Calculated properties

hexagonal yttrium oxide (0001) surface (space group P-3m1, no. 164), 11.8 Å thick layer by WC -> EA 2.17 eV [observed: Y2O3 (Ia-3): electron affinity = 1.84 eV]
PbSnSeTe (11-20) surface (space group R3m, no. 160), 4.4 Å thick layer by LDA -> ionization energy 4.92 eV